DFT results

r2SCAN predicts that AuMg2Y (Cmcm) has an E_form of -0.5 eV per atom.

r2SCAN gives Sn6Ti9Hf3C8 (Pm) a ρ of 7.65 g cm⁻³, a cohesive energy E_c of 6.26 eV per atom and a density of states at the Fermi energy of 0.342 per eV per atom.

r2SCAN predicts that TiZn4Mg11S16 (I-42m) (remark: the magnetic order is undecided) has a net magnetic moment μ of 0.1 Bohr magnetons per atom.

r²SCAN+D4 gives WTaSe4 (P-3m1) a smallest principal value of the plasma frequency tensor of 0.09 eV, an intraband plasma frequency maximised over crystal directions of 3.65 eV, a plasma energy along the a direction of 3.65 eV, a plasma frequency for light polarized along b of 3.65 eV, an ω_p (E ∥ c) of 0.09 eV and a root-mean-square Fermi speed ⟨v_F²⟩^(1/2) of 5.02 10⁵ m/s.

r²SCAN+rVV10 predicts that Al5HgMg2BiTe9 (P1) has a theoretical band-gap energy of 1.9 eV.

G0W0@r²SCAN gives Si2Se3S (I212121) a theoretical E_g^QP (G₀W₀) of 3.15 eV.

r²SCAN+D4 predicts that BiTeI (P3m1) has a ρ of 6.57 g cm⁻³ and an energy above the convex hull of competing phases of -31 meV atom⁻¹. Experimentally, it has a density of 6.91 g/cm³.

r²SCAN, against HSE06's band edges gives Zr_Nb in alpha-bismuth niobate a donor transition level below the conduction band minimum of 3.50 eV.

r2SCAN predicts that AlPtNi4Co4 (Cmmm) has a root-mean-square Fermi speed ⟨v_F²⟩^(1/2) of 3.73 10⁵ m/s, a plasma energy along the a direction of 4.87 eV, a plasma frequency for light polarized along b of 3.89 eV and an ω_p (E ∥ c) of 4.76 eV.

the study of doping limits (r²SCAN+rVV10, against HSE06's band edges) predicts that Mo3OS5 (Cm) has an n-type doping limit below the CBM of -0.91 eV.

r2SCAN gives delafossite CuLaO2 a m*_DOS,e of 1.92 m₀, a DOS effective mass m_d* for holes of 17.22 m₀, an average effective mass of holes with the r²SCAN functional of 3.58 m₀, a closest approach in energy of the next band to the lowest conduction band in the vicinity of the CBM of 1.60 eV, a lightest principal electron mass of 0.69 m₀ and a heaviest principal electron mass of 1.18 m₀.

r²SCAN+D4 predicts that NbAsO4 (Pnma) has a bulk elastic modulus of 61 GPa.

r2SCAN gives Co2Sc3Si3 (Cmcm) a ρ of 4.50 g cm⁻³, an energy above the convex hull of competing phases of 5 meV atom⁻¹, a cohesive energy E_c of 5.23 eV per atom and a density of states at the Fermi energy of 0.39 per eV per atom.

r2SCAN predicts that the (110) surface plane of Zn2AgTlSe4 (I-42m) has an E_surf of 0.3 J m⁻².

r²SCAN+rVV10 gives the (211) surface plane of InScMgS4 (P4122) an E_surf of 0.8 J m⁻².

r2SCAN predicts that Ba2O3 (P4/nmm) has an E_form of -2.3 eV per atom.